Calculated properties

Mn monomer at a close-packed step on Au(100) by PBEsol (remark: the same calculation in r2SCAN+rVV10 missed its lab check on metal adatoms) => adsorption energy at the step's foot, from the free atom (negative if bound) -3.948 eV